Computed values

Q: What does band alignment in G0W0 (on r2SCAN's bands) give for the (010) ordered CsGa0.5Al0.5Te2 surface [C2, no. 5] (remark: about 0.4 eV less on a face of like energy)?
A: The G0W0 ionization potential is 5.56 eV and the EA (G0W0, most stable surface) is 2.45 eV.

Task: estimate the band alignment in G0W0 (on r2SCAN's bands) result for the (01-12) RbBa2PCl2 surface [P-3m1, no. 164].
Answer: G0W0 ionization potential 3.88 eV and EA (G0W0, most stable surface) 1.17 eV

Q: What does band alignment in G0W0 (on r2SCAN's bands) give for the (001) surface of Ta2WMo2O14 [P1]?
A: The G0W0 ionization potential is 9.92 eV and the EA (G0W0, most stable surface) is 5.72 eV.

Task: estimate the band alignment in G0W0 (on r2SCAN's bands) result for the (114) facet of beryllium carbonate (BeCO3) [P4_122, no. 91].
Answer: G0W0 ionization potential 11.72 eV and G0W0 electron affinity 1.53 eV

Task: estimate the band alignment in G0W0 (on r2SCAN's bands) result for the (10-10) LiLa3GeS7 surface [P6_3, no. 173] (against: water) (remark: about 1.0 eV less on a face of like energy).
Answer: G0W0 ionization potential 6.73 eV, G0W0 electron affinity 3.48 eV and depth of the G₀W₀ valence band maximum below the water oxidation level at pH 7 1.48 eV

Q: What does band alignment in G0W0 (on r2SCAN's bands) give for the (0001) facet of gallium(II) oxide (GaO) [P-6m2, no. 187]?
A: The G0W0 ionization potential is 8.05 eV and the EA (G0W0, most stable surface) is 5.46 eV.

Task: estimate the band alignment in G0W0 (on r2SCAN's bands) result for the (112) surface of Ba3AlHO4 [I4/mcm] (atoms: as cut).
Answer: G0W0 ionization potential 3.78 eV and G0W0 electron affinity -2.10 eV

Q: What does band alignment in G0W0 (on r2SCAN's bands) give for the (110) GeAs2O7 surface [P-1, no. 2]?
A: The G0W0 ionization potential is 11.51 eV and the EA (G0W0, most stable surface) is 5.56 eV.

Task: estimate the band alignment in G0W0 (on r2SCAN's bands) result for the (001) facet of zirconium tungstate (ZrW2O8) [P-1, no. 2].
Answer: G0W0 ionization potential 9.99 eV and EA (G0W0, most stable surface) 6.76 eV

Task: estimate the band alignment in G0W0 (on r2SCAN's bands) result for the (010) BiV3O9 surface [C222_1, no. 20] (remark: about 0.5 eV less on a face of like energy; a learned potential puts a cut that couldn't be used 0.06 J/m² lower).
Answer: G0W0 ionization potential 9.99 eV and EA (G0W0, most stable surface) 5.58 eV

Task: estimate the band alignment in G0W0 (on r2SCAN's bands) result for the (001) CaHg2Cd2O4(OH)Cl surface [C2/m, no. 12].
Answer: G0W0 ionization potential 9.94 eV and EA (G0W0, most stable surface) 7.19 eV

Q: What does band alignment in G0W0 (on r2SCAN's bands) give for the (111) CsRbTe surface [F-43m, no. 216] (remark: from the mean of two faces 0.5 eV apart)?
A: The G0W0 ionization potential is 4.55 eV and the EA (G0W0, most stable surface) is 1.01 eV.

Q: What does band alignment in G0W0 (on r2SCAN's bands) give for the (100) alpha-PbO2-type germanium(IV) oxide surface?
A: The G0W0 ionization potential is 10.67 eV and the G0W0 electron affinity is 5.95 eV.

Task: estimate the band alignment in G0W0 (on r2SCAN's bands) result for the (0001) facet of digallium trisulfide (Ga2S3) [R-3m, no. 166] (remark: the crystal distorts in a learned potential).
Answer: G0W0 ionization potential 7.42 eV and EA (G0W0, most stable surface) 6.27 eV

Task: estimate the band alignment in G0W0 (on r2SCAN's bands) result for the (001) Li6Nb5WOF35 surface [P1, no. 1].
Answer: G0W0 ionization potential 12.18 eV and G0W0 electron affinity 3.87 eV

Task: estimate the band alignment in G0W0 (on r2SCAN's bands) result for the (010) ordered NaIn0.5Ga0.5Ge2N4 surface [Pc, no. 7] (against: water).
Answer: G0W0 ionization potential 6.23 eV, G0W0 electron affinity 3.04 eV, G0W0 driving force for photocatalytic hydrogen evolution at pH 7 0.99 eV, depth of the G₀W₀ valence band maximum below the water oxidation level at pH 7 0.98 eV and min(HER margin, OER margin) at pH = 7 (G0W0, lowest-energy facet) 0.98 eV

Q: What does band alignment in G0W0 (on r2SCAN's bands) give for the (001) (H3O)Cd(HCl)Cl2F surface [C2/m, no. 12]?
A: The G0W0 ionization potential is 11.09 eV and the G0W0 electron affinity is 5.08 eV.

Q: What does band alignment in G0W0 (on r2SCAN's bands) give for the (001) ordered Li2Hg0.5Cd0.5SnS4 surface [P1, no. 1] (remark: about 0.5 eV less on a face of like energy)?
A: The G0W0 ionization potential is 7.78 eV and the G0W0 electron affinity is 4.48 eV.

Q: What does band alignment in G0W0 (on r2SCAN's bands) give for the (2-1-12) surface of Tm4Y3P3S6 [P31m] (against: TiO2) (remark: 4f levels left out)?
A: The G0W0 ionization potential is 5.49 eV, the G0W0 electron affinity is 4.05 eV, the G0W0 hole injection barrier from rutile TiO2 is -2.67 eV and the lowest carrier injection barrier from rutile-phase TiO2 in one-shot GW is -2.67 eV.

Q: What does band alignment in G0W0 (on r2SCAN's bands) give for the (01-18) surface of InGa3(BO3)4 [R-3]?
A: The G0W0 ionization potential is 9.88 eV and the EA (G0W0, most stable surface) is 3.07 eV.

Task: estimate the band alignment in G0W0 (on r2SCAN's bands) result for the (0001) facet of lithium hexafluoroniobate (LiNbF6) [R-3, no. 148].
Answer: G0W0 ionization potential 13.21 eV and EA (G0W0, most stable surface) 3.43 eV

Q: What does band alignment in G0W0 (on r2SCAN's bands) give for the (010) facet of strontium pyrotantalate (Sr2Ta2O7) [Cmcm, no. 63]?
A: The G0W0 ionization potential is 7.99 eV and the EA (G0W0, most stable surface) is 2.90 eV.

Task: estimate the band alignment in G0W0 (on r2SCAN's bands) result for the (101) facet of cesium monosilicide (CsSi) [I-42m, no. 121].
Answer: G0W0 ionization potential 2.77 eV and EA (G0W0, most stable surface) 0.52 eV

Q: What does band alignment in G0W0 (on r2SCAN's bands) give for the (010) surface of Al2GeSb2SiO12 [Cmm2]?
A: The G0W0 ionization potential is 9.81 eV and the EA (G0W0, most stable surface) is 4.60 eV.